Σ13(510) GB in molybdenum with a substitutional sulfur solute at the expanded site | r²SCAN (VASP, on a learned potential's structure, coarse mesh) | ΔE$_{seg}$ per defect: -0.87 eV